Task: estimate the DFT (r2SCAN) result for Tl2USi4O12 (C2/c).
Answer: field gradient Vzz (Tl) -5.21 ×10²¹ V/m², field gradient's asymmetry (Tl) 0.76, field gradient Vzz (U) 77.2 ×10²¹ V/m² and field gradient's asymmetry (U) 0.14

Q: What does DFT (r2SCAN) give for tetragonal Rh4CoHf5 (P4/mmm)?
A: The nearest neighbours (Hf–Co) is 2.78 Å and the nearest neighbours (Hf–Rh) is 2.79 Å.

Task: estimate the DFT (r2SCAN) result for orthorhombic Co2LaCa (Amm2).
Answer: volume 23.5 Å³ per atom

Task: estimate the DFT (r2SCAN) result for monoclinic PuCuAcO6 (C2).
Answer: hole mass (along a) 2.5 m_e and hole mass (along b) 49 m_e

Q: What does DFT (r2SCAN) give for NbRhAl (P63/mmc) (remark: metallic, and in good metals electrons carry most of the heat)?
A: The bulk over shear modulus is 3.18, the longitudinal sound speed is 5.86 km/s, the transverse sound speed is 2.76 km/s, the mean sound speed is 3.10 km/s, the Debye temperature is 373 K and the minimum lattice thermal conductivity is 1.0 W/(m K).

Q: What does r²SCAN+rVV10 give for tetragonal BiLa2CaN (P4/mmm)?
A: The formation energy is -1.16 eV per atom.

Task: estimate the DFT (r2SCAN) result for orthorhombic AuLa3Si3 (Imm2).
Answer: volume 25.0 Å³ per atom

Q: What does DFT (r2SCAN) give for hexagonal Sn3Mg6La2 (P-62m)?
A: The calculated band gap with spin-orbit coupling is 0.00 eV.

Q: What does hybrid DFT (HSE06) give for K3PaGe2Se6 (C2/m)?
A: The calculated least direct gap is 2.25 eV, the calculated band gap with spin-orbit coupling is 1.99 eV and the calculated least direct gap with spin-orbit coupling is 2.12 eV.

Q: What does DFT (r2SCAN) give for Tl2PaTaO8 (Cmmm)?
A: The electrons per atom (filled shells, Pa 5f) is 1.5, the band centre from the valence band top (filled shells, Pa 5f) is -1.79 eV, the electrons per atom (filled shells, Ta 5d) is 2.3, the band centre from the valence band top (filled shells, Ta 5d) is -3.35 eV, the electrons per atom (filled shells, O 2p) is 4.8 and the band centre from the valence band top (filled shells, O 2p) is -2.16 eV.

Q: What does r²SCAN+rVV10 give for monoclinic C12H11N5O (P2_1)?
A: The bulk modulus is 15 GPa.

Task: estimate the DFT (r2SCAN) result for tetragonal Bi3O4Cl (P4/mmm).
Answer: distance to the next valence band 0.52 eV